formula & space group & functional & remark & result \\
\hline
stillwellite-type barium borophosphate & - & r2SCAN & signs depend on the cell's orientation & electronic term of the EO tensor element r11 -0.01 pm/V; electronic term of the EO tensor element r41 0.00 pm/V \\
Mg2Ge2As3P & C2 & r2SCAN & signs depend on the cell's orientation & electronic term of the EO tensor element r61 3.75 pm/V; electronic term of the EO tensor element r43 -3.62 pm/V; electronic term of the EO tensor element r32 -3.46 pm/V; electronic term of the EO tensor element r12 3.57 pm/V; electronic term of the EO tensor element r41 -3.05 pm/V; electronic term of the EO tensor element r63 -2.66 pm/V \\
ScGe2TaO8 & I-4m2 & r2SCAN & signs depend on the cell's orientation & electronic term of the EO tensor element r51 -0.33 pm/V; electronic term of the EO tensor element r13 -0.37 pm/V \\
ordered Cd0.75Zn0.25Se & P-43m & r2SCAN and r2SCAN+rVV10 & signs depend on the cell's orientation & electronic term of the EO tensor element r41 -2.84 pm/V \\
indium(III) nitrate (In(NO3)3) & Cc & r2SCAN & signs depend on the cell's orientation & electronic term of the EO tensor element r33 2.00 pm/V; electronic term of the EO tensor element r42 0.29 pm/V; electronic term of the EO tensor element r23 0.30 pm/V; electronic term of the EO tensor element r11 -0.55 pm/V; electronic term of the EO tensor element r62 0.70 pm/V; electronic term of the EO tensor element r21 0.69 pm/V \\
ordered CdSe0.5S0.5 & I-42d & r2SCAN and r2SCAN+rVV10 & signs depend on the cell's orientation & electronic term of the EO tensor element r41 2.51 pm/V; electronic term of the EO tensor element r63 2.52 pm/V \\
KBOC (K3B6O10Cl) & R3m & r2SCAN & signs depend on the cell's orientation & electronic term of the EO tensor element r22 -0.70 pm/V; electronic term of the EO tensor element r13 0.04 pm/V; electronic term of the EO tensor element r51 0.04 pm/V; electronic term of the EO tensor element r33 -0.31 pm/V \\
CNGS (calcium niobium gallium silicate) & - & r2SCAN & signs depend on the cell's orientation & electronic term of the EO tensor element r11 0.36 pm/V; electronic term of the EO tensor element r41 0.00 pm/V \\
Sr2ZnSnS5 (strontium zinc tin sulfide) & Cmc21 & r2SCAN & signs depend on the cell's orientation & electronic term of the EO tensor element r13 1.04 pm/V; electronic term of the EO tensor element r23 -0.95 pm/V; electronic term of the EO tensor element r51 1.13 pm/V; electronic term of the EO tensor element r42 -0.95 pm/V; electronic term of the EO tensor element r33 1.65 pm/V \\
chalcopyrite LISe & - & r2SCAN and r2SCAN+rVV10 & signs depend on the cell's orientation & electronic term of the EO tensor element r63 -2.88 pm/V; electronic term of the EO tensor element r41 -2.71 pm/V \\
Ba2BiAlS5 & Cmc21 & r2SCAN and r2SCAN+rVV10 & signs depend on the cell's orientation & electronic term of the EO tensor element r51 -0.09 pm/V; electronic term of the EO tensor element r23 -0.66 pm/V; electronic term of the EO tensor element r33 -0.60 pm/V; electronic term of the EO tensor element r13 -0.08 pm/V; electronic term of the EO tensor element r42 -0.71 pm/V \\
Ti3O3N2 & Cm & r2SCAN & signs depend on the cell's orientation & electronic term of the EO tensor element r23 0.71 pm/V; electronic term of the EO tensor element r53 -0.99 pm/V; electronic term of the EO tensor element r33 -0.30 pm/V; electronic term of the EO tensor element r42 0.80 pm/V; electronic term of the EO tensor element r31 -0.93 pm/V; electronic term of the EO tensor element r62 0.75 pm/V \\